Calculated properties

compound & space group & system & theory & result \\
\hline
BCoFe & Fmmm & - & r2SCAN+DMFT at 600 K with a fixed double counting & resistivity's change with a tenth of the assumed scattering rate 23 %; paramagnet's electronic thermal conductivity at 600 K by DMFT 19.1 W/(m K) \\
Co$_{3}$Fe$_{2}$Ga & P$\bar{3}$m1 & - & r2SCAN+DMFT at 600 K with a fixed double counting & resistivity's change with a tenth of the assumed scattering rate 5 %; paramagnet's power factor at 600 K by DMFT 1.2 μW/(cm K²); paramagnet's electronic thermal conductivity at 600 K by DMFT 10.0 W/(m K) \\
MnSb3 & Im-3 & j: 0.3, double counting: fixed, bands: r2scan, kelvin: 600 & r2SCAN+DMFT at 600 K with J = 0.3 eV and a fixed double counting & resistivity's change with a tenth of the assumed scattering rate 9 %; paramagnet's power factor at 600 K by DMFT 0.1 μW/(cm K²); paramagnet's electronic thermal conductivity at 600 K by DMFT 2.8 W/(m K) \\
Fe$_{3}$Ga$_{3}$Mn$_{2}$ & Pmmm & - & r2SCAN+DMFT at 600 K with a fixed double counting & resistivity's change with a tenth of the assumed scattering rate 2 %; paramagnet's power factor at 600 K by DMFT 0.0 μW/(cm K²); paramagnet's electronic thermal conductivity at 600 K by DMFT 9.2 W/(m K) \\
DyYFe$_4$ & F$\bar{4}$3m, cubic & - & r2SCAN+DMFT at 600 K with a fixed double counting & resistivity's change with a tenth of the assumed scattering rate 11 %; paramagnet's electronic thermal conductivity at 600 K by DMFT 12.0 W/(m K) \\
AlGe$_{5}$LuMn$_{6}$ & P6mm & - & r2SCAN+DMFT at 600 K with a fixed double counting & resistivity's change with a tenth of the assumed scattering rate 5 %; paramagnet's power factor at 600 K by DMFT 0.1 μW/(cm K²); paramagnet's electronic thermal conductivity at 600 K by DMFT 8.2 W/(m K) \\
CoGaMn & I4mm & j: 0.64, double counting: fixed, bands: r2scan, kelvin: 600 & r2SCAN+DMFT at 600 K with J = 0.64 eV and a fixed double counting & resistivity's change with a tenth of the assumed scattering rate 7 %; paramagnet's power factor at 600 K by DMFT 0.6 μW/(cm K²); paramagnet's electronic thermal conductivity at 600 K by DMFT 9.3 W/(m K) \\
WFeB & Pnma & - & r2SCAN+DMFT at 600 K with a fixed double counting & resistivity's change with a tenth of the assumed scattering rate 36 %; paramagnet's electronic thermal conductivity at 600 K by DMFT 15.4 W/(m K) \\
Mg3Ni2Ga & Fd-3m & - & r2SCAN+DMFT at 600 K with a fixed double counting & resistivity's change with a tenth of the assumed scattering rate 87 % \\
Mn$_{6}$ScSi$_{6}$ & P6/mmm & - & r2SCAN+DMFT at 600 K with a fixed double counting & resistivity's change with a tenth of the assumed scattering rate 18 %; paramagnet's electronic thermal conductivity at 600 K by DMFT 13.6 W/(m K) \\
IrNiO$_{4}$ & Cmmm & - & r2SCAN+DMFT at 600 K & resistivity's change with a tenth of the assumed scattering rate 62 % \\
Ge$_{2}$Mn$_{6}$Sn$_{4}$Tb & P6/mmm & - & r2SCAN+DMFT at 600 K with a fixed double counting & resistivity's change with a tenth of the assumed scattering rate 1 %; paramagnet's power factor at 600 K by DMFT 0.1 μW/(cm K²); paramagnet's electronic thermal conductivity at 600 K by DMFT 6.4 W/(m K) \\
B2 FeSi & - & - & r2SCAN+DMFT at 600 K with a fixed double counting & resistivity's change with a tenth of the assumed scattering rate 87 % \\
L21 Co$_{2}$FeGa & - & - & r2SCAN+DMFT at 600 K with a fixed double counting & resistivity's change with a tenth of the assumed scattering rate 8 %; paramagnet's power factor at 600 K by DMFT 1.6 μW/(cm K²); electrons' thermal conductivity at 600 K by DMFT 8.99 W/(m K) \\
Fe$_{7}$Si & Fm$\bar{3}$m & - & r2SCAN+DMFT at 600 K with a fixed double counting & resistivity's change with a tenth of the assumed scattering rate 19 %; paramagnet's power factor at 600 K by DMFT 0.1 μW/(cm K²); electrons' thermal conductivity at 600 K by DMFT 24.6 W/(m K) \\
Cr$_{2}$CsTe$_{4}$ & P2/m & - & r2SCAN+DMFT at 600 K with a fixed double counting & resistivity's change with a tenth of the assumed scattering rate 50 % \\